First-principles data

1. B2 LuAu [Pm-3m]: r²SCAN Fermi-level density of states 0.45 per eV per atom